DFT results

monoclinic MgSbTe₂Cl [C2/m] by r2SCAN => S-wave velocity of the polycrystalline material 1.773 km/s, elastic-constant Debye temperature T_D 185.8 K
monoclinic BiInSb₂Te₆ [C2], C2 order with 58% unlike pairs by r2SCAN => electronic DOS in a window of about ±0.4 eV centered on the Fermi energy 0.422 states/eV per atom